Computed values

With r2SCAN molecular dynamics, we obtain for the recoil ejection of Cl from the surface of H-terminated Si(111) (one H per surface Si) after addition of 2.6 HCl per nm² (3.997 eV Cl recoil perpendicular to and away from the surface, outermost site, 1 Cl–Si surface bond, cell area 1.15 nm², 0 K, one run) a rise in potential energy 281.07 fs into the simulation of 3.30 eV.
With r2SCAN molecular dynamics, we obtain for the recoil ejection of Al from the surface of Al(100) without adsorbates (kick 50° from the outward normal at a random open azimuth to the Al atom, which has 8 Al-Al bonds to the surface and is outermost, 1.27 nm² cell at 0 K, one trajectory after a recoil of 7.923 eV) a rise in potential energy 10.91 fs into the simulation of 0.65 eV, a rise in potential energy 21.13 fs into the simulation of 1.10 eV, a rise in potential energy 31.61 fs into the simulation of 1.12 eV, a rise in potential energy 42.28 fs into the simulation of 1.55 eV, a rise in potential energy 54.71 fs into the simulation of 2.08 eV and a rise in potential energy 66.2 fs into the simulation of 2.48 eV.
With r2SCAN molecular dynamics, we obtain for one impact of a neutral 15 eV Ar atom on MoS₂ monolayer (incident along the normal, aimed at a point 0.1 Å from the highest Mo atom, on a line that passes 1.77 Å from S at the top and 1.80 Å from S at the top, slab at 0 K, depths below the host's highest atom, negative above it) (remark: one trajectory, not a mean) a rise in potential energy 75.4 fs into the simulation of 9.59 eV, a rise in potential energy 93.7 fs into the simulation of 8.66 eV, a rise in potential energy 109.1 fs into the simulation of 4.82 eV, a rise in potential energy 123.8 fs into the simulation of 3.64 eV, a rise in potential energy 166.7 fs into the simulation of 5.86 eV and a rise in potential energy 377.2 fs into the simulation of 5.74 eV.
Calculations on the recoil ejection of Si(NH2) from the surface of β-phase Si₃N₄(0001) functionalized with 6.0 NH₂ nm⁻² and 6.0 NH nm⁻² (COM kick to Si(NH₂) along the outward normal, E_recoil = 22.62 eV, 3 Si-N bonds to slab, group's Si at depth 2.27 Å from topmost atom, A_cell = 1.50 nm², T = 0 K, one run) with r2SCAN molecular dynamics yield a rise in potential energy 5.4 fs into the simulation of 2.30 eV, a rise in potential energy 10.84 fs into the simulation of 5.91 eV, a rise in potential energy 17.65 fs into the simulation of 9.71 eV, a rise in potential energy 25.56 fs into the simulation of 12.24 eV, a rise in potential energy 35.01 fs into the simulation of 14.28 eV and a rise in potential energy 45.03 fs into the simulation of 14.96 eV.
With r2SCAN molecular dynamics, we obtain for the recoil ejection of SiH2 from the surface of Si0.5Ge0.5(100)-(2×1), with one H on each dimer atom, then modified (added HCl: 0.8 per nm²) (kick along the outward normal to the group SiH2 as a whole, which has 2 Si-Si bonds to the surface and whose Si lies 1.84 Å below the highest atom, 1.22 nm² cell at 0 K, one trajectory after a recoil of 6.202 eV) a rise in potential energy 153.81 fs into the simulation of 5.31 eV and a rise in potential energy 197.81 fs into the simulation of 5.23 eV.
Calculations on one impact of a neutral 25 eV Ar atom on amorphous SiO2 with 4.1 Si-CH3 per nm² (incident along the normal, aimed at a point 0.1 Å from the highest Si atom, on a line that passes 1.28 Å from H 1.7 Å above the top and 1.40 Å from C 0.8 Å above the top, slab at 0 K, depths below the host's highest atom, negative above it) with r2SCAN molecular dynamics (remark: the total energy wasn't well conserved; one trajectory, not a mean; a learned potential made the glass) yield a rise in potential energy 171.3 fs into the simulation of 11.74 eV and a rise in potential energy 211.5 fs into the simulation of 10.84 eV.
Calculations on one impact of a neutral 6.8 eV Xe atom on Pt(111) without adsorbates (approach at 45° from perpendicular, extrapolated incoming path passing two first-layer Pt atoms at 1.53 and 1.54 Å, target temperature 0 K, depth increasing inward from the highest host atom) with r2SCAN molecular dynamics (remark: one trajectory, not a mean) yield a rise in potential energy 117.6 fs into the simulation of 2.47 eV, a rise in potential energy 134.5 fs into the simulation of 1.93 eV, a rise in potential energy 190.3 fs into the simulation of 1.68 eV, a rise in potential energy 243.3 fs into the simulation of 1.63 eV, a rise in potential energy 295.6 fs into the simulation of 1.41 eV and a rise in potential energy 348.1 fs into the simulation of 0.85 eV.
Calculations on one impact of a neutral 8 eV He atom on W(100) without adsorbates (normal incidence, impact parameters 1.81 and 1.89 Å to two top-layer W atoms, slab at 0 K, depth measured from the topmost host atom, positive inward) with r2SCAN molecular dynamics (remark: one trajectory, not a mean) yield a rise in potential energy 111.9 fs into the simulation of 1.05 eV.